Al2GeV2O10 (space group Cmcm) was studied in r2SCAN+U, where its enthalpy of formation equals -2.54 eV per atom.